Within r2SCAN on HSE06 geometries, Sc replacing Al next to Ti replacing Al in 2H-aluminum nitride (charge -1, spin 1, about Cs symmetry, nucleus: Al with 4 N at 1.86 to 1.90 Å, 2.92 Å from the atom with the most spin, mean of 2 alike) (remark: the isotropic part lacks core polarization) is found to have an a_iso(²⁷Al) of 6.25 MHz and a ²⁷Al anisotropic hyperfine constant b (A∥ = a + 2b) of 0.37 MHz.
Within PBEsol on HSE06 geometries, interstitial H next to interstitial H in theta-Al2O3 (space group C2/m) (charge +1, spin 1/2, about C1 symmetry, nucleus: Al with 6 O at 1.85 to 2.01 Å, 3.99 Å from the atom with the most spin) (remark: this charge is never the stable one; the isotropic part lacks core polarization) is found to have an a_iso(²⁷Al) of 23.2 MHz and a ²⁷Al anisotropic hyperfine constant b (A∥ = a + 2b) of 1.49 MHz.